The reaction O-[C3H9Si]* + Ir(acac)3 → O-Ir(acac)2* + [C3H9Si]acac (Ir(acac)3 = tris(acetylacetonato)iridium) at a full inhibitor layer of (dimethylamino)trimethylsilane (bound by SiMe3(NMe2) + H* → SiC3H9* + C2H7N; 2.8 per nm²) on a-SiO₂ with an OH site density of 4.1 sites/nm² (1.45 nm² surface unit cell, gas-phase pressure of 10 Pa) was studied in transition-state theory on optB88-vdW//r2SCAN+rVV10 (remark: not checked against measurements; crowded by its periodic images; from a constrained structure, not a true saddle; one patch of a glass that a learned potential made; the slab has a lower form; with estimated vibrations), where its log10 of the surface reaction rate constant relative to the adsorbed state, k in s⁻¹, T = 250 °C equals -37.9.
The removal of one surface atom as H2O(g) on HF-modified β-Ga₂O₃(010) (4.4 HF nm⁻² adsorbed, hydroxylated starting surface with terminal/bridging OH = 5.8/5.8 nm⁻²) (periodic surface cell, 1.37 nm² in area) was studied in HSE06//r2SCAN+rVV10 (remark: not checked against measurements; an upper bound), where its energy required for removal at the least strongly held site found, any ligands being taken from the surface equals 0.76 eV.
Within optB88-vdW//rev-vdW-DF2, CH3Br adsorbed on Si-terminated Mo3Si(110) (remark: the same calculation in rev-vdW-DF2 missed its lab check on binding energies) is found to have a harmonic Gibbs free energy of adsorption at 10 Pa and 200 °C of 0.50 eV, a harmonic Gibbs free energy of adsorption at 10 Pa and 300 °C of 0.72 eV and a harmonic Gibbs free energy of adsorption at 10 Pa and 400 °C of 0.93 eV.
the gas-phase dissociative ionization e⁻ + AlCl(NMe3) → AlCl + NMe3⁺ + 2 e⁻ was studied in PBE0-D3(BJ)//ωB97X-D3(BJ) (remark: not checked against measurements), where its thermochemical threshold Eth(0 K) equals 8.22 eV.
a substitutional Mo atom in the topmost atomic layer of the stepped Ru(101̄5) surface was studied in RPBE on rescaled rev-vdW-DF2 geometries (remark: the same calculation in rev-vdW-DF2 missed its lab check on pure metals), where its Mo_Ru defect formation energy with chemical potentials from solid Mo and solid Ru equals -0.16 eV and its segregation energy ΔE_seg referenced to a like site 3.9 Å beneath the surface (negative values favour this site) equals 0.18 eV.
Within hybrid DFT (HSE06), the hydrogen interstitial (Hᵢ) in orthorhombic germanium(II) selenide is found to have a d_min(H–Ge), q = +1 of 1.52 Å and a d_min(H–Ge), q = -1 of 1.76 Å.
the reaction NH* + O* → OH* + N* on Si-terminated C49-TiSi2(021) (axes a < c < b) was studied in r2SCAN+rVV10//rev-vdW-DF2 (remark: not checked against measurements), where its energy of reaction with all species adsorbed separately equals 0.19 eV.
Within rev-vdW-DF2, IrCl(CO)* on CO-precovered Ir(111), 3.9 CO nm⁻² (slab area 1.03 × 10⁻¹⁴ cm² per cell) is found to have a d_min(Ir_ads-Ir_surf) of 2.53 Å, a smallest bond length between C of the adsorbate and Ir of the surface of 2.02 Å, an Ir–C bond length in the adsorbate of 1.97 Å, a C–O bond length in the adsorbate of 1.19 Å and an Ir–Cl bond length in the adsorbate of 2.21 Å.
Within ωB97M-V//ωB97X-D3(BJ), the gas-phase reaction AlCl(NCO)⁻ → AlCl⁻ + NCO (remark: not checked against measurements) is found to have a dissociation energy at 0 K of 5.38 eV.
Within DFT (r2SCAN), an O atom (of a hydroxyl; neighbours In at 2.17 Å (which has 5 O), In at 2.29 Å (6 O), In at 2.37 Å (6 O); H at 0.986 Å; 0.99 Å from the defect) at interstitial H (charge +1; as a hydroxyl; nearest metals In at 2.5 Å, Ga at 2.7 Å, In at 2.7 Å, In at 2.8 Å and In at 3.1 Å) in non-crystalline In–Ga–Zn oxide with [In]:[Ga]:[Zn] = 2:1:1 (remark: such values missed their lab check; a learned potential made the glass; the sign means little, as η is near 1) is found to have a ¹⁷O NMR quadrupolar coupling parameter C_Q of -5.14 MHz and a ηQ of 0.93.
polar orthorhombic Hf₀.₅Zr₀.₅O₂ with Ce substituting for 6.25% of the cations (coherently strained (001) film, 0% biaxial, disorder represented by one Hf₁₅Zr₁₅Ce₂O₆₄ quasirandom cell, single ferroelectric domain, 1-axis long, 3-axis parallel to the fluorite-referenced polarization) was studied in DFT-LDA (remark: not checked against measurements), where its clamped-film piezoelectric coefficient d33,f along the film normal equals -4.51 pm/V.
the gas-phase dissociative ionization e⁻ + ZnMeCl → ZnCl + CH3⁺ + 2 e⁻ was studied in PBE0-D3(BJ)//ωB97X-D3(BJ) (remark: not checked against measurements), where its thermochemical threshold Eth(0 K) equals 13.09 eV.
A surface O atom (bonded to Ga, and to Hf of the adsorbate; level with the adsorbate-free surface's top heavy atom) beside the adsorbed product of the step O-H* + HfCl4 → O-HfCl3* + HCl on GaAs(110), with one OH on each top Ga and one H on each top As (coverage 0.74 per nm²) was studied in r2SCAN ΔSCF on r2SCAN+rVV10 geometries (remark: its lab check passed, but had no case like this; the surface is metastable, as it has a lower form; the product may have lower forms), where its O 1s core-level binding energy (CLBE, from the surface's pre-adsorption vacuum level, aligned to one measured peak) equals 534.81 eV.
Within LAK on r2SCAN geometries, a Zn atom (bonded to 4 O; to 5 O without the defect; 1.90 Å from the defect) at an O vacancy (charge 0; the missing O was bonded to 3 In and 1 Zn; nearest metals Zn at 1.9 Å, In at 2.0 Å, In at 2.1 Å, In at 2.3 Å and In at 3.7 Å) in non-crystalline In–Ga–Zn oxide with [In]:[Ga]:[Zn] = 4:1:1 (remark: such values missed their lab check; a learned potential made the glass; it may ionize in a larger cell; the sign means little, as η is near 1) is found to have a zinc-67 quadrupolar coupling C_Q of 24.7 MHz.
Within DFT (PBEsol), the band of the antisymmetric deformation of CH3 bonded to Si (6 modes per cell) at the reacting site after the step O-H* + SiMe3(NMe2) → O-SiMe3* + HNMe2 on (0001)-oriented α-Al₂O₃ with a hydroxylated surface (15.3 bridging OH sites/nm²) (computational cell 1.4 nm² in area) (remark: such values missed their lab check in r2SCAN+rVV10; the product may have lower forms) is found to have a harmonic vibrational frequency (intensity-weighted average) of 1409 cm^-1.
Within DFT (PBEsol), H segregant at the coincidence interface between Cu(111) and β-Si₃N₄(0001) (solute coverage 1 atom per 0.50 nm², 9:1 coincidence cell, 0° rotation, Si₃N₄ strained -0.3% and -0.3%) (remark: the same calculation in r2SCAN missed its lab check; an idealized interface, with no sites tried inside the Si3N4; the fracture surfaces are metastable; the conductor would break within itself first; includes a transfer of charge that parted faces wouldn't have) is found to have a solute-induced change in the work of separation per solute atom in the Rice-Wang model, solute on the Si₃N₄ side after fracture (negative = embrittling) of -1.01 eV.
Within RPBE + dilute-defect thermodynamics, Y vacancy in YSi (space group Cmcm) (remark: not checked against measurements) is found to have a low-temperature effective formation energy at exact stoichiometry of 1.93 eV.
Within r2SCAN+rVV10 on rescaled rev-vdW-DF2 geometries, Ag in place of one Si atom in the top plane of the Ru/Si-terminated CsCl-type RuSi(110) surface (remark: the same calculation in rev-vdW-DF2 missed its lab check on pure metals) is found to have an Ag_Si defect formation energy with chemical potentials from solid Ag and solid Si of 1.57 eV and a segregation energy ΔE_seg referenced to a like site 4.2 Å beneath the surface (negative values favour this site) of -1.52 eV.
TaI₄(a) → TaI₃(a) + I(a) on the Si-terminated (101̄2) face of TaSi₂ was studied in harmonic transition-state theory on RPBE//rev-vdW-DF2 (remark: the surface itself rearranges), where its log10 of the reverse rate constant in s⁻¹ at 300 °C, per site at unit coverages equals 9.2.
Ga-doped 4H-SiC (P6₃mc, 1.0×10²¹ cm⁻³, 2.08% of C sites substituted) (r2SCAN cell dimensions of the dopant-free crystal, periodic neutral dopants, h site 4-fold coordinated by Si, local point group 3m, spin-orbit effects excluded) was studied in DFT (r2SCAN) (remark: not checked against measurements; another form is close in energy, and other methods may prefer it; the valence band edge is ill-defined), where its calculated mean energy of the second-lowest minority-spin impurity band in the gap (above the valence band edge) equals 1.06 eV, its calculated bottom of the second-lowest minority-spin impurity band in the gap (above the valence band edge) equals 0.97 eV, its calculated top of the second-lowest minority-spin impurity band in the gap (above the valence band edge) equals 1.14 eV, its filling of the second-lowest minority-spin impurity band in the gap equals 50 %, its share on Ga of the second-lowest minority-spin impurity band in the gap equals 31 % and its share of the second-lowest minority-spin intragap impurity band carried by the host atoms adjacent to the Ga dopant equals 25 %.
Within ωB97M-V//ωB97X-D3(BJ), gaseous SiMe2(NMe2) (name: (dimethylamido)dimethylsilicon) is found to have a contribution of silicon 3p atomic orbitals to the molecular orbital that loses an electron on vertical ionization of 48 %, a contribution of nitrogen 2p atomic orbitals to the molecular orbital that loses an electron on vertical ionization of 17 %, a contribution of silicon 3s atomic orbitals to the molecular orbital that loses an electron on vertical ionization of 13 %, a contribution of hydrogen 1s atomic orbitals to the molecular orbital that loses an electron on vertical ionization of 9 %, a contribution of carbon 2p atomic orbitals to the molecular orbital that loses an electron on vertical ionization of 6 % and a fraction of the orbital vacated by vertical ionization not spanned by the occupied free-atom shells of 5 %.
One N2 molecule in amorphous SiBCN (hydrogen content 8 at.%, cell composition Si₂₈B₂₄N₅₄C₈H₁₀) was studied in rev-vdW-DF2 on r2SCAN+rVV10 geometries (remark: not checked against measurements; the glass is a bond-switching model; for the intact gas, which may also react with the glass; in some cells what the saddle joins is unconfirmed, or the top is approximate, as no saddle converged, or counted from a lower form of the glass), where its median Ea for permeation (highest transition state on the easiest route through the glass vs. the free gas, n = 5 cells) equals 1.39 eV.
A vacant gallium site paired with a boron substitutional on gallium (VGa–BGa) in gallium mononitride (GaN) (charge -1, spin 1, about C1 symmetry, nucleus: Ga with 4 N at 1.92 to 1.95 Å, 3.98 Å from the atom with the most spin) was studied in hybrid DFT (HSE06), where its net spin within the atom's Voronoi cell equals -0.002 electrons, its Ns↑ − Ns↓ in the atom's PAW sphere equals -0.005 electrons, its p-orbital spin population in the atom's PAW sphere equals -0.011 electrons and its d-projected spin magnetization within the atom's PAW sphere equals 0.010 electrons.
The etch step (*Si)SiF3 + HF(g) → *SiH + SiF4(g) (HF breaking the last Si-Si back bond; once the site has reacted with 2 HF) on Si0.5Ge0.5(100)-(2×1), with one H on each dimer atom (at the Si that starts bonded to F at 1.58, F at 1.59, F at 1.59 and Si at 2.33 Å, whose 2.33 Å bond breaks, 1.22 nm² cell) was studied in transition-state theory on rev-vdW-DF2//r2SCAN+rVV10 (remark: r2SCAN+rVV10 missed its lab check on barriers; one random arrangement of the alloy), where its common logarithm of the rate in s⁻¹ per empty site for crossing the barrier from the gas at 1 Torr and 25 °C equals -15.6, its common logarithm of the rate in s⁻¹ per empty site for crossing the barrier from the gas at 1 Torr and 250 °C equals -7.7, its common logarithm of the rate in s⁻¹ per empty site for crossing the barrier from the gas at 1 Torr and 600 °C equals -3.4, its base-10 logarithm of the first-order rate constant in s⁻¹ for reaction of the adsorbed reactant at 25 °C equals -9.3 and its base-10 logarithm of the first-order rate constant in s⁻¹ for reaction of the adsorbed reactant at 250 °C equals -0.1.